Calculated properties

Ag on the N site in TaN (#187) was studied in r²SCAN (remark: not checked against measurements; may not be converged with the cell's size), where its E_sol(Ag) vs. bulk Ag and N2 equals 12.88 eV.

an added Ru atom in a-TiN (initially placed in the largest voids and relaxed, averaged over sites) was studied in RPBE on r²SCAN geometries (remark: not checked against measurements; a learned potential made the glass; the glass settled further at some sites), where its solution energy relative to bulk Ru equals 1.08 eV.

Interstitial H in TiSi2 (Cmcm) (most stable site, H next to 2 Si and 2 Ti, H taken from H2 gas) was studied in r²SCAN (remark: not checked against measurements), where its solution energy E_sol excluding zero-point energy equals 1.13 eV and its ZPE-corrected solution energy equals 1.19 eV.

Within RPBE on r²SCAN geometries, Au on Ni's site in NiAl (Pm-3m) (remark: not checked against measurements) is found to have an Au impurity formation energy, referenced to bulk Au and bulk Ni of 1.04 eV.